Simulation summary

Compound & Space group & Case & Method & avg. distance from Zr to its 12 NNs [Å] \\
\hline
HfZrTi2Ge4 & Pmm2, #25 & 1/1 superlattice & GGA-PBE & 3.009 \\